Simulation summary

| formula | space group | method | result |
|---|---|---|---|
| Ag₄HfTe₄ | I4̄2m | PBEsol, with HSE06's band energies | weighted hole mobility μ(m*_DOS/me)^(3/2) 120 cm² V⁻¹ s⁻¹; μp in the basal plane of a uniaxial (tetragonal, trigonal or hexagonal) crystal 110 cm² V⁻¹ s⁻¹ |
| Ca₂Y₂Al₄O₁₁ | Cm | a fit to the RPA's screening (on r²SCAN's bands) | range-separation parameter of the model dielectric function 1.46 Å⁻¹ |